DFT results

OH-terminated m-ZrO2(-111) (4.5 bridging OH nm⁻²), surface Zr atom (bonded to 6 O, and to F of the adsorbate; 1.5 Å below the adsorbate-free surface's top heavy atom) beside reacted XeF2 (split into Xe (with no bond to the surface) and 2 × F (on Zr)), coverage 0.75 per nm² by r2SCAN ΔSCF on r2SCAN+rVV10 geometries (remark: its lab check passed, but had no case like this; its calibration, in a metal, may not carry over; other products may be lower; less sure for a transition metal in a compound) → core-level Zr 3d5/2 binding energy (from the vacuum level of the adsorbate-free surface, calibrated to one measured line) 185.98 eV
amorphous InGaZnO4 with a surface OH density of 6.9 nm⁻², Zr atom (in C8H25N4Zr; bonded to 4 N, and to 2 O of the surface) of reacted Zr(NMe2)4 (turned into C8H25N4Zr (with H from the slab, on Ga and O)), coverage 0.86 per nm² by HSE06 ΔSCF on r2SCAN+rVV10 geometries (remark: its lab check passed, but had no case like this; one small patch, and a learned potential made the glass; the surface is metastable, as it has a lower form; its calibration, in a metal, may not carry over; other products may be lower; less sure for a transition metal in a compound) → core-level Zr 3d5/2 binding energy (from the vacuum level of the adsorbate-free surface, calibrated to one measured line) 185.63 eV
Si(100)-(2×1), with one OH and one H on each dimer, and every OH on the same side of the row, Zr atom (bonded to 4 Cl, and to 2 O of the surface) of intact adsorbed ZrCl4, coverage 0.85 per nm² by PBEsol ΔSCF on r2SCAN+rVV10 geometries (remark: its lab check passed, but had no case like this; its calibration, in a metal, may not carry over; less sure, as electrons probably drifted into a level that the hole pulls down; less sure for a transition metal in a compound) → core-level Zr 3d5/2 binding energy (from the vacuum level of the adsorbate-free surface, calibrated to one measured line) 186.24 eV
dimerized (100) surface of Si0.5Ge0.5 with (2×1) periodicity and one hydrogen atom adsorbed on each dimer atom, Zr atom (in C6H18N3Zr; bonded to 3 N, and to Si of the surface) of the adsorbed product of the step Si-H* + Zr(NMe2)4 → Si-Zr(NMe2)3* + HNMe2, coverage 0.82 per nm² by HSE06 ΔSCF on r2SCAN+rVV10 geometries (remark: its lab check passed, but had no case like this; one random arrangement of the alloy; its calibration, in a metal, may not carry over; the product may have lower forms; less sure for a transition metal in a compound) → core-level Zr 3d5/2 binding energy (from the vacuum level of the adsorbate-free surface, calibrated to one measured line) 184.99 eV
amorphous SiO2 with 4.1 Si-CH3 groups/nm², Zr atom (in a molecule with no bond to the surface; bonded to 4 N) of intact adsorbed Zr(NEtMe)4, coverage 0.69 per nm² by HSE06 ΔSCF on r2SCAN+rVV10 geometries (remark: its lab check passed, but had no case like this; one small patch, and a learned potential made the glass; its calibration, in a metal, may not carry over; less sure for a transition metal in a compound) → core-level Zr 3d5/2 binding energy (from the vacuum level of the adsorbate-free surface, calibrated to one measured line) 184.51 eV
uncovered (111) face of iridium, Zr atom (bonded to 4 Cl, and to 2 Ir of the surface) of intact adsorbed ZrCl4, coverage 0.98 per nm² by RPBE ΔSCF on r2SCAN+rVV10 geometries (remark: its lab check passed, but had no case like this; its calibration, in a metal, may not carry over; less sure for a transition metal in a compound) → core-level Zr 3d5/2 binding energy (from the Fermi level, calibrated to one measured line) 180.31 eV